Formula	Functional	Remark	Thermochemical threshold at 0 K [eV]
gas-phase dissociative ionization e⁻ + SiMeI → SiMe + I⁺ + 2 e⁻	B2GP-PLYP-D3(BJ)//ωB97X-D3(BJ)	not checked against measurements	13.33